Q: What does r2SCAN+D3(BJ) give for In3BN4 (P-43m) (remark: doubtful: it includes the strain energy of another functional's geometry)?
A: The energy of mixing from BN and InN in the F-43m structure is 323.1 meV/atom.